First-principles data

Compound	Space group	System	Functional	Calculated band gap [eV]
ordered Cd₀.₆Hg₀.₄Se₀.₂Te₀.₈	Imm2, #44	-	PBEsol	0.00
GeSSe	Pmm2, #25	nanosheet, 3L	HSE06+D3	0.74
Cs₂PbF₂Cl₂(100)	I4/mmm, #139	12.2 Å thick film	N12-SX	4.52
Hf2ZnC	R-3m	-	SG4	0.00